Simulation summary

crystal, symmetry, system, theory, remark, result
polar orthorhombic (Pca21) ZrO2 with Ca on 3.12% of the cation sites and W on 3.12% of the cation sites, -, "stress-free, one quasi-random Zr30CaWO64 cell, lowest unconstrained path found for polarization reversal in 32 formula units", GGA-PBEsol, not checked against measurements, barrier height for polarization switching 21.1 meV per formula unit
Q³ α-cristobalite SiO2(101) surface (4.9 SiOH nm⁻²), -, "band of the O-H stretch of hydrogen-bonded OH bonded to Hf (one mode per cell) at the reacting site before the step O-Hf(C5H5)(NMe2)(OH)* + H2O → O-Hf(C5H5)(OH)2* + HNMe2 (earlier: HfCp(NMe2)3 binds at O-H and loses NMe2 as HNMe2, then H2O replaces the grafted group's NMe2 with OH, releasing HNMe2), 1.6 nm² cell", GGA-PBEsol, -, mean bond length ⟨r⟩ of the stretching bonds 0.986 angstrom
6-cation-layer rutile (P42/mnm) GeO2(110) slab in vacuum, -, "2×1 cell, bare, doped with 1 Si for Ge per 36 Å² cell, dopants in the outermost cation layer", one-shot HSE06 on r2SCAN+rVV10 orbitals and geometries, the same calculation in r2SCAN+rVV10 missed its lab check, "silicon segregation energy ΔE_seg (zero at the film center, negative = more stable) 0.154 eV per Si"
Co (cobalt), P6_3/mmc, "in shear on (11-22) along [11-2-3], other stresses relaxed", GGA-PBEsol, -, relative volume change at 12.2% shear strain 0.9 %; relative volume change at 14% shear strain 1.2 %
bare wurtzite ZnO(10-10), -, "ordered monolayer of the carboxylic acid C3H6O2 (R-COOH → RCOO* + H*, R = ethyl, H* on a surface anion), 2.98 molecules per nm², 1 per cell", rev-vdW-DF2, -, mean count of surface attachment bonds 2 per molecule; bond length ⟨r(O_mol–Zn_surf)⟩ 2.01 angstrom
"F-covered monoclinic ZrO2(-111), 18.0 F atoms/nm²", -, "reaction Zr(HCOO)* + 3 F* → Zr vacancy + ZrF3(HCOO)(g) at a top Zr atom (originally bonded to 6 F; already out on the surface, 6.4 Å from its lattice site), in a rebuilt form of the surface, 1.33 nm² cell", r2SCAN+rVV10, "not checked against measurements; includes a rearrangement of the surface; the surface has many rebuilt forms, and lower ones may exist; the surface is metastable, as it has a lower form", desorption energy of the etching product 3.20 eV
reaction Ru(hfac)2(CO)2* → Ru(CF3C(O)CC(CF3)O)(hfac)(CO)2* + H* on Ru(0001) precovered with 5.0 H per nm², -, "1.59 nm² cell, hfac: hexafluoroacetylacetonate", rev-vdW-DF2, the search may have missed a lower arrangement of the layer, "stretched C-H bond length in the TS geometry (bond breaking) 1.71 angstrom; rigid-slab imaginary frequency at the first-order saddle point, given as a positive number 902 cm-1; net atomic Bader charges summed over the adsorbate in the transition state -1.95 e; zero-point energy correction to the forward activation energy -0.18 eV"
beta-gallium oxide, -, "complex formed by a N dopant on an O site and a Sn dopant on a Ga site (N_O–Sn_Ga), charge +1, spin 1/2, on the Ga site with 6 O at a mean 2.00 Å and the O site with 3 Ga at a mean 1.87 Å, about Cs symmetry, nucleus: Ga with 6 O at 1.93 to 2.09 Å, 3.42 Å from the atom with the most spin", HSE, -, ⁶⁹Ga quadrupolar coupling constant C_Q 9.74 MHz; quadrupolar asymmetry parameter η_Q 0.85; Voronoi spin population of the atom -0.001 electrons; p-orbital spin population in the atom's PAW sphere -0.001 electrons